Computed values

When an O vacancy holding one H in amorphous In-Hf-Zn oxide (In:Hf:Zn = 3:1:2) is calculated with HSE06 (relaxed in HSE06) (remark: a learned potential made the glass; not checked against measurements), the standard deviation over sites of the reaction energy per H for filling the vacancy from H₂ gas, charge state 0 empty and +1 filled, Fermi level at the CBM is 0.54 eV and the standard deviation over sites of the reaction energy per H for filling the vacancy from H₂ gas, charge state +2 empty and +1 filled, Fermi level at the CBM is 0.36 eV.
When V_OH defect (one H inside an O vacancy) in a-In-Sn-Zn-O with In:Sn:Zn = 1:1:1 is calculated with HSE06 (relaxed in HSE06) (remark: a learned potential made the glass; not checked against measurements), the standard deviation over sites of the reaction energy per H for filling the vacancy from H₂ gas, charge state 0 empty and +1 filled, Fermi level at the CBM is 0.38 eV and the standard deviation over sites of the reaction energy per H for filling the vacancy from H₂ gas, charge state +2 empty and +1 filled, Fermi level at the CBM is 0.47 eV.
We ran DFT-HSE06 on a V_O filled by one H in amorphous In-W-O, In:W = 5:1 (remark: a learned potential made the glass; not checked against measurements) and found that its standard deviation over sites of the reaction energy per H for filling the vacancy from H₂ gas, charge state 0 empty and +1 filled, Fermi level at the CBM is 1.03 eV.
We ran HISS on an O vacancy holding one H in amorphous In-Sn oxide (In:Sn = 9:1) (remark: a learned potential made the glass; not checked against measurements) and found that its standard deviation over sites of the reaction energy per H for filling the vacancy from H₂ gas, charge state 0 empty and +1 filled, Fermi level at the CBM is 0.30 eV and its standard deviation over sites of the reaction energy per H for filling the vacancy from H₂ gas, charge state +2 empty and +1 filled, Fermi level at the CBM is 0.32 eV.